{"formula": "AgZn2AlTe4", "sg": "I-42m", "xc": "the study of doping limits (r²SCAN+rVV10, against HSE06's band edges)", "p-type pinning level E_pin − E_VBM [eV]": 0.27, "CBM energy minus n-type Fermi-level pinning energy [eV]": 0.97, "lesser of the p-type doping limit above E_V and the n-type doping limit below E_C [eV]": 0.27}
{"formula": "Hg4MgTe5", "sg": "I-4", "xc": "the study of doping limits (r²SCAN+rVV10, against HSE06's band edges)", "p-type pinning level E_pin − E_VBM [eV]": -0.08, "CBM energy minus n-type Fermi-level pinning energy [eV]": -0.27, "lesser of the p-type doping limit above E_V and the n-type doping limit below E_C [eV]": -0.27}
{"formula": "AlGa2AsTe3", "sg": "Cc", "xc": "the study of doping limits (r²SCAN, against HSE06's band edges)", "p-type pinning level E_pin − E_VBM [eV]": -0.05, "CBM energy minus n-type Fermi-level pinning energy [eV]": 0.45}
{"formula": "Bi2SrO4", "sg": "C2/m", "xc": "the study of doping limits (r²SCAN+rVV10, against HSE06's band edges)", "p-type pinning level E_pin − E_VBM [eV]": 1.14}